DFT results

KBaP (space group F-43m) by r²SCAN => magnetic moment per atom 0.00 μB/atom
PdBa$_{2}$ (space group Pnma) by r²SCAN => root mean square Fermi velocity 2.85 10⁵ m/s, ω$_{p}$,max/ω$_{p}$,min 1.71
BaPb3S4 (space group Pm-3m) by r2SCAN+rVV10 => electron density-of-states effective mass 0.19 m0, effective electron mass m$_{n}$* in the direction of lowest mass 0.20 m0, heaviest principal electron mass 0.20 m0, interband spacing to the next-higher band at the electron band edge 0.35 eV, hole density-of-states effective mass 0.40 m0, hole effective mass in the lightest direction 0.21 m0
NiFeLi$_{2}$H$_{6}$ (space group Fm$\bar{3}$m), treated as non-magnetic by r²SCAN => formation energy from the elements -0.11 eV/atom
CaCdSe$_{4}$C$_{4}$N$_{4}$ (space group P$\bar{1}$), gap: HSE06, wavelength: 589, thickness: 500 by r2SCAN with independent particles and HSE06's gap, where absorption reaches 1 per μm (remark: by direct transitions alone, 0.18 eV above the indirect gap) => optical absorption edge taken at α = 1 μm⁻¹ 4.12 eV
ThCr2Si2-type Zn$_{2}$BaP$_{2}$ by r2SCAN, of the electrons alone, at long wavelengths => index of refraction (n) 3.260, optical birefringence 0.262
PbThF6 (space group P-6m2), wavelength: 1064 by at 1064 nm, r2SCAN carried to HSE06's gap by Miller's rule => effective nonlinear optical coefficient at 1064 nm maximized over phase-matching directions 0.43 pm/V, NLO FOM d²/n³ (phase-matched, 1064 nm) 0.04 pm²/V², powder SHG coefficient at 1064 nm 1.04 pm/V, maximum second-order NLO coefficient d with the second harmonic co-polarized with the 1064 nm pump 1.51 pm/V
LiNi4O5 (space group I4/m) by r²SCAN => max. atomic moment 1.51 Bohr magnetons, magnetisation μ$_{0M}$ 0.00 T, abs((N_↑ − N_↓)/(N_↑ + N_↓)) at E$_{F}$ 0.0 %, energy by which FM order is favored over the best competing order -41 meV per magnetic atom
PtNiW (space group Imm2) by r²SCAN => formation energy from the elements -0.21 eV/atom
NOBrF$_{4}$ (space group I4cm) by HISS => band gap calculated with HISS 4.32 eV, calculated excess of the smallest direct bandgap over the fundamental bandgap at the HISS level 0.00 eV
V$_{2}$CP MAX phase by r²SCAN => cell volume per atom 11.0 Å³/atom
Bi$_{2}$SeCl (space group R$\bar{3}$m) by r²SCAN => p-type Fermi surface complexity factor N$_{v}$*K* at 10²⁰ cm⁻³ and 300 K 8.2, Seebeck coefficient at zero doping and T = 300 K supported by both carrier scattering models 25 uV/K